At the r2SCAN meta-GGA level, Ar bound to the Si vacancy in TiSi₂ (space group Fddd) (remark: not checked against measurements; the small cell strains the interstitial, raising its energy) shows a log10 of the vacancy-to-host-atom ratio at which half of the argon is trapped at 100 °C of -62.2, a log10 of the vacancy-to-host-atom ratio at which half of the argon is trapped at 400 °C of -34.5 and a log10 of the vacancy-to-host-atom ratio at which half of the argon is trapped at 800 °C of -21.7.

At the r2SCAN meta-GGA level, Ar bound to the Al vacancy in Al₃Ti (space group I4/mmm) (the lowest of the inequivalent Al sites) (remark: not checked against measurements; the lowest interstitial has a host atom off its site, which may take a high barrier to reach; in the undisturbed crystal it would dissolve less, bind to vacancies much more strongly and perhaps move faster) shows a log10 of the vacancy-to-host-atom ratio at which half of the argon is trapped at 100 °C of -62.7, a log10 of the vacancy-to-host-atom ratio at which half of the argon is trapped at 400 °C of -34.7 and a log10 of the vacancy-to-host-atom ratio at which half of the argon is trapped at 800 °C of -21.7.

At the r2SCAN meta-GGA level, Ar bound to the Ti vacancy in AlTiN₂ (space group I4₁/amd) (remark: not checked against measurements; the small cell strains the interstitial, raising its energy; the lone vacancy reconstructs, with one Al atom moved from its own site to a site of Ti) shows a log10 of the vacancy-to-host-atom ratio at which half of the argon is trapped at 100 °C of -73.4, a log10 of the vacancy-to-host-atom ratio at which half of the argon is trapped at 400 °C of -40.7 and a log10 of the vacancy-to-host-atom ratio at which half of the argon is trapped at 800 °C of -25.5.

According to RPBE on rescaled r2SCAN geometries, Ar bound to the Au vacancy in Al₂Au (space group Fm3̄m) (remark: not checked against measurements) has a log10 of the vacancy-to-host-atom ratio at which half of the argon is trapped at 100 °C of -27.9, a log10 of the vacancy-to-host-atom ratio at which half of the argon is trapped at 400 °C of -16.2 and a log10 of the vacancy-to-host-atom ratio at which half of the argon is trapped at 800 °C of -10.5.

According to RPBE on rescaled r2SCAN geometries, Ar bound to the Ti vacancy in AlTi₂C (space group P6₃/mmc) (remark: not checked against measurements; the lone vacancy reconstructs, with one Al atom moved from its own site to a site of Ti) has a log10 of the vacancy-to-host-atom ratio at which half of the argon is trapped at 100 °C of -50.7, a log10 of the vacancy-to-host-atom ratio at which half of the argon is trapped at 400 °C of -28.6 and a log10 of the vacancy-to-host-atom ratio at which half of the argon is trapped at 800 °C of -18.3.

According to r2SCAN+rVV10 on rescaled r2SCAN geometries, Ar bound to the Al vacancy in AlMo₃ (space group Pm3̄n) (remark: not checked against measurements) has a log10 of the vacancy-to-host-atom ratio at which half of the argon is trapped at 100 °C of -86.9, a log10 of the vacancy-to-host-atom ratio at which half of the argon is trapped at 400 °C of -48.8 and a log10 of the vacancy-to-host-atom ratio at which half of the argon is trapped at 800 °C of -31.2.

At the RPBE on rescaled r2SCAN geometries level, Ar bound to the Os vacancy in AlOs (space group Pm3̄m) (remark: not checked against measurements; the small cell strains the interstitial, raising its energy) shows a log10 of the vacancy-to-host-atom ratio at which half of the argon is trapped at 100 °C of -84.5, a log10 of the vacancy-to-host-atom ratio at which half of the argon is trapped at 400 °C of -46.8 and a log10 of the vacancy-to-host-atom ratio at which half of the argon is trapped at 800 °C of -29.3.